DFT results

- bixbyite In<sub>2</sub>O<sub>3</sub> in Ia-3, Mo–N complex (Mo<sub>In</sub>–N<sub>O</sub>), charge +1, spin 1/2, on the In site with 6 O at a mean 2.19 Å, about C1 symmetry, nucleus: In with 6 O at 2.12 to 2.27 Å, 3.37 Å from the atom with the most spin: hybrid DFT (HSE06) (remark: the isotropic part lacks core polarization) Fermi contact hyperfine parameter a of ¹¹⁵In 183 MHz, anisotropic ¹¹⁵In hyperfine interaction constant b (A∥ = a + 2b) 4.13 MHz